Simulation summary

Calculations on an O atom (neighbours Ga at 1.82 Å (which has 3 O), Ga at 1.94 Å (5 O), In at 2.08 Å (6 O); 2.68 Å from the defect) at interstitial H (charge -1; as H on metal; nearest metals Ga at 1.6 Å, Zn at 1.7 Å, In at 3.3 Å, Ga at 3.4 Å and In at 3.4 Å) in a-InGaZnO4 at a low density of 5.24 g/cm³ with LAK ΔSCF on r2SCAN geometries (remark: not checked against measurements; a learned potential made the glass; usually not the lowest form at this charge; without the cell's charged background, about 0.2 eV higher per unit of positive charge) yield an O 1s XPS binding energy shift vs. the mean over O atoms in the defect-free film of -0.38 eV.